Computed values

- ThU3C4 (Cmmm): r²SCAN (remark: the magnetic order is undecided) largest atomic moment 1.46 μB, magnetisation 0.01 T, size of the spin polarisation at Fermi level 21 %
- Co1 Ga3 Ni2 Ti3 (P6̄): r²SCAN largest atomic moment 0.89 μB, magnetisation 0.02 T, size of the spin polarisation at Fermi level 11 %, lead of parallel spins over the best other order 5 meV per magnetic atom
- GdSn2V8SbO28 (P-1): r²SCAN (remark: the magnetic order is undecided) largest atomic moment 6.85 μB, magnetisation 0.12 T, lead of parallel spins over the best other order 0.0 meV per magnetic atom
- Er6MnAl5O18 (P21): r2SCAN0 (remark: 4f moments left out; the magnetic order is undecided) largest atomic moment 3.32 μB, magnetisation 0.16 T, lead of parallel spins over the best other order 0.0 meV per magnetic atom
- Cr1 Si1 Tb1 (Pnma): r²SCAN (remark: 4f moments left out) largest atomic moment 3.39 μB, magnetisation 0.00 T, size of the spin polarisation at Fermi level 0.00 %, lead of parallel spins over the best other order -187 meV per magnetic atom
- Co1 Ni2 Ta1 (Cmcm): r²SCAN largest atomic moment 1.04 μB, magnetisation 0.00 T, size of the spin polarisation at Fermi level 0.00 %, lead of parallel spins over the best other order -31 meV per magnetic atom
- NiPd3 (P-3m1): r²SCAN (remark: the magnetic order is undecided) largest atomic moment 1.21 μB, magnetisation 0.00 T, size of the spin polarisation at Fermi level 0.00 %, lead of parallel spins over the best other order 0.0 meV per magnetic atom
- AlTiO3 (R-3): r²SCAN largest atomic moment 0.64 μB, magnetisation 0.00 T, lead of parallel spins over the best other order -6 meV per magnetic atom
- TiPt2Cd (Pmma): r²SCAN (remark: the magnetic order is undecided) largest atomic moment 0.38 μB, magnetisation 0.00 T, size of the spin polarisation at Fermi level 0.00 %, lead of parallel spins over the best other order -1 meV per magnetic atom
- Co2Ni5 (C2/c): r²SCAN largest atomic moment 2.03 μB, magnetisation 1.17 T, size of the spin polarisation at Fermi level 74 %, lead of parallel spins over the best other order 51 meV per magnetic atom
- N1 Te1 U1 (P4/nmm): r²SCAN largest atomic moment 1.40 μB, magnetisation 0.33 T
- Ag3 Bi4 O12 (R3̄): r²SCAN largest atomic moment 0.38 μB, magnetisation 0.05 T, size of the spin polarisation at Fermi level 93 %, lead of parallel spins over the best other order 13 meV per magnetic atom
- Ce2 O6 Sr3 (C2/m): r²SCAN (remark: the magnetic order is undecided) largest atomic moment 0.93 μB, magnetisation 0.12 T, lead of parallel spins over the best other order 0.0 meV per magnetic atom
- Ni4Mn3ScTi8O24 (R3): r²SCAN (remark: the magnetic order is undecided) largest atomic moment 4.03 μB, magnetisation 0.06 T, size of the spin polarisation at Fermi level 100 %, lead of parallel spins over the best other order -2 meV per magnetic atom
- Co3 Pt1 (P2/m): r²SCAN largest atomic moment 2.13 μB, magnetisation 1.49 T, size of the spin polarisation at Fermi level 71 %, lead of parallel spins over the best other order 27 meV per magnetic atom; vs expt.: Co3 Pt1 (phase not stated): saturation magnetisation 1.382 T
- Al3 Cu1 O6 (R3): r2SCAN+U largest atomic moment 1.00 μB, magnetisation 0.27 T, lead of parallel spins over the best other order 4 meV per magnetic atom
- Co13 Ge3 (Pm3̄m): r²SCAN largest atomic moment 2.15 μB, magnetisation 1.40 T, size of the spin polarisation at Fermi level 49 %, lead of parallel spins over the best other order 43 meV per magnetic atom
- LaGe (lanthanum monogermanide) (Cmcm): r²SCAN largest atomic moment 0.13 μB, magnetisation 0.00 T, size of the spin polarisation at Fermi level 0.00 %, lead of parallel spins over the best other order -10.5 meV per magnetic atom
- Fe2 Pt1 (C2/m): r²SCAN largest atomic moment 3.21 μB, magnetisation 1.90 T, size of the spin polarisation at Fermi level 55 %, lead of parallel spins over the best other order 22 meV per magnetic atom
- Fe1 Ge1 Pt1 Ru1 (Pmn2₁): r²SCAN largest atomic moment 3.22 μB, magnetisation 0.85 T, size of the spin polarisation at Fermi level 19 %, lead of parallel spins over the best other order 92 meV per magnetic atom
- Ge1 Mn1 Ti1 (Pnma): r²SCAN largest atomic moment 3.24 μB, magnetisation 0.00 T, size of the spin polarisation at Fermi level 0.00 %, lead of parallel spins over the best other order -48.4 meV per magnetic atom
- Cd8 Cu16 F1 Mo1 Se7 Sn7 Te24 (Cm): r2SCAN+rVV10 (remark: the magnetic order is undecided) largest atomic moment 1.48 μB, magnetisation 0.02 T, lead of parallel spins over the best other order 0.0 meV per magnetic atom
- Cd1 Co3 N1 (Pm3̄m): r²SCAN largest atomic moment 1.26 μB, magnetisation 0.79 T, size of the spin polarisation at Fermi level 49 %, lead of parallel spins over the best other order 47 meV per magnetic atom
- Al1 Ti6 Zn1 (P6̄m2): r²SCAN (remark: the magnetic order is undecided) largest atomic moment 0.75 μB, magnetisation 0.00 T, size of the spin polarisation at Fermi level 0.00 %
- Cs3 Ge2 Ir2 (I4/mmm): r2SCAN+rVV10 largest atomic moment 0.08 μB, magnetisation 0.00 T, size of the spin polarisation at Fermi level 15 %, lead of parallel spins over the best other order 37.2 meV per magnetic atom
- Cs5 Ge3 (C2): r²SCAN (remark: the magnetic order is undecided) largest atomic moment 0.03 μB, magnetisation 0.00 T
- Cr1 Ge1 O6 Sr2 (Fm3̄m): r²SCAN largest atomic moment 1.79 μB, magnetisation 0.21 T, size of the spin polarisation at Fermi level 100 %, lead of parallel spins over the best other order 19 meV per magnetic atom
- DyCoSn (Pnma): r²SCAN (remark: 4f moments left out) largest atomic moment 1.62 μB, magnetisation 0.00 T, size of the spin polarisation at Fermi level 0.00 %, lead of parallel spins over the best other order -60 meV per magnetic atom
- Co7 Sn4 Zr4 (I4̄2m): r²SCAN (remark: the magnetic order is undecided) largest atomic moment 1.40 μB, magnetisation 0.32 T, size of the spin polarisation at Fermi level 0.00 %, lead of parallel spins over the best other order 1 meV per magnetic atom
- Br36 I1 Rb12 U5 (P1̄): r2SCAN+U (remark: the magnetic order is undecided) largest atomic moment 1.96 μB, magnetisation 0.04 T, lead of parallel spins over the best other order 0.0 meV per magnetic atom
- S2 Se14 Tl1 V8 (Pm): r²SCAN (remark: the magnetic order is undecided) largest atomic moment 1.38 μB, magnetisation 0.17 T, size of the spin polarisation at Fermi level 59 %, lead of parallel spins over the best other order 1 meV per magnetic atom
- Ni1 O3 Pd1 (P2₁/c): r²SCAN largest atomic moment 1.53 μB, magnetisation 0.00 T, lead of parallel spins over the best other order -12 meV per magnetic atom